Crystal  Space group  Case  Theory  Remark  Result
Ti5In4Al  P4/mmm  -  DFT (LDA)  doubtful: it includes the strain energy of another functional's geometry  heat of formation -0.28 eV/atom
La2O3  R-3  Y substituting for La (site 2 of 3), 1 in 12  DFT (r2SCAN)  -  unit-cell parameter a 6.209 Å; unit-cell parameter c 16.55 Å; ⟨d_NN⟩ (dopant site, 6-fold coordination) 2.323 Å; volumetric strain based on volume per atom -2.063 %